Relaxed structures from a DFT study of these cases:
- a 2-atom In cluster on TiN(111), with a full layer of NH in the places of the next N
- a single In adatom on TiN(111), with a full layer of NH in the places of the next N
- a 3-atom In cluster on TiN(111), with a full layer of NH in the places of the next N
- a 4-atom In cluster on TiN(111), with a full layer of NH in the places of the next N

They can include metastable forms and reference structures, such as a clean host or a free molecule. Learned potentials proposed many of the starting structures, and made any amorphous part.

A slab (H12In4N48O12Ti48), relaxed in PBEsol with the first 48 atoms held:
124
Lattice="10.3475 0 0 -5.1737 8.9612 0 0 0 28.9" pbc="T T F"
O 1.725 0 2
O 6.898 0 2
O -0.862 1.494 2
O 4.311 1.494 2
O 1.725 2.987 2
O 6.898 2.987 2
O -0.862 4.481 2
O 4.311 4.481 2
O -3.449 5.974 2
O 1.725 5.974 2
O -0.862 7.468 2
O 4.311 7.468 2
Ti 3.449 0 2.95
Ti 8.623 0 2.95
Ti 0.862 1.494 2.95
Ti 6.036 1.494 2.95
Ti -1.725 2.987 2.95
Ti 3.449 2.987 2.95
Ti 0.862 4.481 2.95
Ti 6.036 4.481 2.95
Ti -1.725 5.974 2.95
Ti 3.449 5.974 2.95
Ti -4.312 7.468 2.95
Ti 0.862 7.468 2.95
N 0 0 4.17
N 5.174 0 4.17
N 2.587 1.494 4.17
N 7.761 1.494 4.17
N 0 2.987 4.17
N 5.174 2.987 4.17
N -2.587 4.481 4.17
N 2.587 4.481 4.17
N 0 5.974 4.17
N 5.174 5.974 4.17
N -2.587 7.468 4.17
N 2.587 7.468 4.17
Ti 1.725 0 5.389
Ti 6.898 0 5.389
Ti -0.862 1.494 5.389
Ti 4.311 1.494 5.389
Ti 1.725 2.987 5.389
Ti 6.898 2.987 5.389
Ti -0.862 4.481 5.389
Ti 4.311 4.481 5.389
Ti -3.449 5.974 5.389
Ti 1.725 5.974 5.389
Ti -0.862 7.468 5.389
Ti 4.311 7.468 5.389
N 3.452 0.003 6.603
N 0.862 1.494 6.595
N 6.032 1.492 6.602
N 3.445 2.994 6.598
N 8.619 2.981 6.598
N 0.858 4.482 6.602
N 6.036 4.481 6.595
N -1.721 5.971 6.602
N 3.45 5.979 6.603
N -4.304 7.468 6.598
N 0.862 7.468 6.611
N 3.45 8.957 6.602
Ti 2.581 1.509 7.815
Ti 7.75 1.475 7.822
Ti -0.011 2.974 7.815
Ti 5.163 3 7.815
Ti 2.576 4.499 7.822
Ti 7.755 4.465 7.815
Ti 5.19 5.977 7.815
Ti -2.566 7.468 7.822
Ti -5.157 8.959 7.815
Ti 5.172 0.003 7.851
Ti -0.002 5.971 7.851
Ti 2.59 7.468 7.851
N -0.864 1.496 9.011
N 4.313 1.49 9.02
N 1.727 2.988 9.011
N 6.901 2.987 9.011
N -0.86 4.484 9.02
N 4.31 4.479 9.011
N -3.45 5.976 9.011
N 4.307 7.468 9.021
N -3.45 8.959 9.011
N 1.717 5.988 9.054
N -0.847 7.468 9.055
N 1.717 8.948 9.054
Ti 8.651 0.053 10.195
Ti 0.863 1.494 10.216
Ti 6.067 1.543 10.194
Ti 3.478 2.938 10.193
Ti -1.696 3.036 10.193
Ti 0.893 4.431 10.194
Ti 6.036 4.481 10.216
Ti 3.477 5.922 10.195
Ti -1.783 5.976 10.195
Ti 0.863 7.468 10.219
Ti 5.98 7.468 10.193
Ti -1.783 8.959 10.195
N 2.595 1.493 11.333
N -0.003 2.995 11.333
N 5.171 2.979 11.333
N -2.579 4.481 11.333
N 5.169 5.981 11.333
N 5.169 8.955 11.333
N 7.755 1.485 11.43
N 2.581 4.489 11.43
N -2.576 7.468 11.43
N 5.165 0.015 11.498
N -0.009 5.959 11.498
N 2.605 7.468 11.499
H 4.696 0.835 11.935
H -0.479 5.139 11.934
H 3.551 7.466 11.933
H 8.139 2.167 12.11
H 2.968 3.808 12.109
H -3.359 7.468 12.11
H 0.015 0.102 12.353
H 2.492 1.455 12.353
H 0.079 2.923 12.353
H 5.254 3.052 12.353
H 7.666 4.52 12.354
H 5.189 5.873 12.353
In 6.976 0.13 13.009
In 1.801 5.844 13.009
In -1.012 7.468 13.008
In 0.862 7.467 15.482
